Calculated properties

- c-boron nitride, Rh dopant on a B site (RhB): HSE06 Rh–N nearest-neighbour bond length for charge -1 1.90 angstrom, displacement of Rh from the lattice site in charge state -1 0.00 angstrom, Rh–N nearest-neighbour bond length for charge -2 1.91 angstrom, displacement of Rh from the lattice site in charge state -2 0.09 angstrom